Calculated properties

compound  symmetry  case  functional  remark  result  experiment
MgHgTe2  P-4m2  -  r2SCAN+rVV10  -  lattice thermal conductivity along the most conductive direction at 300 K (BTE, r2SCAN) 1.30 W m⁻¹ K⁻¹  -
Ca2UO5  C2/c  -  Boltzmann equation in r2SCAN  -  coherence fraction κ_C/(κ_P + κ_C) at 300 K from r2SCAN BTE calculations 9.52 %; r2SCAN Boltzmann-transport lattice thermal conductivity anisotropy (highest/lowest direction) at 300 K 1.37; lattice thermal conductivity along the least conductive direction at 300 K (r2SCAN) 3.87 W m⁻¹ K⁻¹; r2SCAN Boltzmann-equation mean phonon linewidth relative to frequency at 300 K 2.35 %; average κ_L at 300 K (BTE, r2SCAN) 4.49 W m⁻¹ K⁻¹  -
rhombohedral BaZn(CO₃)₂  R3̄  -  r2SCANh  -  calculated bandgap 5.58 eV  -
ZnHfO3  R-3c  -  PBE0  -  net magnetic moment μ 0.00 Bohr magnetons per atom  -
indium(III) arsenide  -  -  r2SCAN+rVV10  -  formation energy -0.36 eV per atom  formation enthalpy -58.6 kJ/mol, or -0.304 eV/atom (298 K)
orthorhombic Hf₃GaN  Cmcm  -  r²SCAN  -  compression modulus 170 GPa  -
trigonal Bi₄SnTe₇  P3̄m1  -  HSE06+D3  -  cell volume per atom 32.0 Å³ per atom  -
orthorhombic As₄Te₃S₃  Pmc2₁  -  r²SCAN  -  electronic part of the relative permittivity at the r²SCAN level 32.39  -
hexagonal Y₂Fe₅Ni₃B₂  P6mm  -  r²SCAN  -  compression modulus 152 GPa  -
orthorhombic NaTa₃N₅  Cmcm  (010) facet  r²SCAN  -  surface energy σ 1.04 J/m²  -
chalcopyrite BeGeP₂  -  -  DD-RSH-CAM with spin-orbit coupling  -  calculated bandgap 1.66 eV  -
ζ-niobia  -  spin polarisation off  r²SCAN  -  formation energy -2.89 eV per atom  Nb2O5 (phase not stated): formation enthalpy -463.2 kcal/mol (298 K)
rhombohedral KLaO₂  R3̄m  -  r2SCANh  without LO-TO splitting  top zone-centre optical mode 426 cm^-1  -
orthorhombic BCTSe  Ama2  -  DD-RSH-CAM with spin-orbit coupling  -  calculated bandgap difference (lowest direct − fundamental, DD-RSH-CAM) 0.00 eV  -
rhombohedral Ce₆PaO₁₂  R3̄  -  r²SCAN  -  modulus of rigidity 59 GPa; E-modulus 154 GPa  -
Ca2TaMoO6  P21/m  -  r2SCAN with independent particles and HSE06's gap, at long wavelengths  -  static birefringence Δn (IPA) 0.089; static refractive index in the independent-particle approximation 2.44  -
tetragonal Be₅Te₃Se₂  I4̄m2  -  r2SCAN+rVV10  -  modulus of rigidity 47 GPa; E-modulus 115 GPa  -
orthorhombic MgBe₂Te₃  Cmc2₁  temperature: 300  Boltzmann equation in r2SCAN  -  average lattice thermal conductivity at 300 K (r2SCAN) 16.93 W m⁻¹ K⁻¹; lattice thermal conductivity along the least conductive direction at 300 K (BTE, r2SCAN) 15.33 W m⁻¹ K⁻¹; r2SCAN Boltzmann-transport lattice thermal conductivity anisotropy (highest/lowest direction) at 300 K 1.20; mode-averaged phonon linewidth normalized by frequency at 300 K with the r2SCAN meta-GGA 0.6 %; coherence fraction κ_C/(κ_P + κ_C) at 300 K from r2SCAN BTE calculations 0.46 %  -
monoclinic ScNi₃Zn₉  C2/m  -  r²SCAN  -  electrical resistivity of a square nanowire 8 nm wide at 300 K (r2SCAN, with any SOC correction) 33.6 micro-ohm cm; Drude relaxation time at 300 K (r2SCAN, with any spin-orbit correction) 13.9 fs; r2SCAN Ziman electron-phonon resistivity at 77 K, SOC-corrected where applicable 3.40 micro-ohm cm; r2SCAN plasma energy including any spin-orbit correction 4.18 eV; temperature coefficient of the phonon-limited resistivity at 300 K (r2SCAN, with any spin-orbit correction) 0.357 % per K; resistivity along the most resistive direction divided by that along the least resistive (r²SCAN, any spin-orbit correction included) 1.55  -
Pd5Te2  C2/c  (311) surface  r²SCAN  -  surface energy σ 0.54 J/m²  -
trigonal Mg₂ZrN₂  P3̄m1  -  anisotropic Eliashberg theory in r2SCAN  -  superconducting transition temperature from anisotropic Eliashberg theory in r2SCAN, including any correction for spin-orbit coupling 0.3 K  -
tetragonal Ba₃Hf₂O₇  I4/mmm  -  r2SCAN0  -  net magnetic moment μ 0.00 Bohr magnetons per atom  -
orthorhombic MgZn₂O₃  Cmc2₁  -  r²SCAN  -  lattice thermal conductivity along the most conductive direction at 300 K (BTE, r2SCAN) 29.59 W m⁻¹ K⁻¹  -
Ca3FeRhO6  R-3c  -  a symmetry test for piezoelectricity  -  largest ratio of the squared effective piezoelectric coefficient e31,f to the absolute permittivity 0.0 GPa; hydrostatic piezoelectric coefficient d_h 0.0 pC/N; maximum shear-mode piezoelectric charge coefficient 0.0 pC/N; maximum thickness-shear electromechanical coupling coefficient k² 0.0 %  -
rhombohedral NbMo₆  R3̄m  -  r2SCAN, from the Fermi surface  -  average Drude plasma frequency 7.31 eV  -
Ti3B4  Immm  -  r²SCAN  -  mass per unit volume 4.56 g/cc; formation energy ΔE_cp relative to the most competing phases -3 meV per atom; density of states at the Fermi level 0.30 per eV per atom  density 4.558 g/cm³ (X-ray density)
HfNb2Mo  Fm-3m  -  r²SCAN  -  cell volume per atom 18.0 Å³ per atom  -
Ho2CCl2  R-3m  -  HSE  4f levels left out  calculated bandgap 1.62 eV  -
monoclinic terbium disulfide  P2₁/c  gap: HSE06, wavelength: 633, thickness: 500  r2SCAN+rVV10 with independent particles and HSE06's gap, at long wavelengths  -  static refractive index in the independent-particle approximation 2.91; static birefringence Δn (IPA) 0.484  -
monoclinic silver bismuth tungstate  C2/m  -  DD-r2SCANH with spin-orbit coupling  -  excess of the smallest direct bandgap over the fundamental bandgap at the DD-r2SCANH level 0.15 eV  -
tetragonal CeMg₄Rh₂  P4₂/mnm  -  Eliashberg theory (on r2SCAN's linear response, with PBEsol's spin-orbit correction)  -  Sommerfeld coefficient γ (r2SCAN, SOC-corrected where applicable) 15.63 mJ/(mol K²); superconducting transition temperature from anisotropic Eliashberg theory in r2SCAN, including any correction for spin-orbit coupling 0.4 K; r2SCAN electron-phonon coupling constant λ including any spin-orbit correction 0.42; T_c from the isotropic Eliashberg equations using r2SCAN with any SOC correction applied 0.3 K; clean-limit London penetration depth (r2SCAN, with any spin-orbit correction) 65 nm; ξ_0 (clean limit, r2SCAN + any SOC correction) 1380 nm  -
rhombohedral CrSb₃(PO₄)₆  R3  -  r2SCAN+U  -  phonon mean free path at 50% cumulative lattice thermal conductivity at 300 K (BTE, r2SCAN+U) 6.5 nm; four-phonon contribution to the total scattering rate of heat-carrying phonons at 300 K (BTE, r2SCAN+U) 26.8 %  -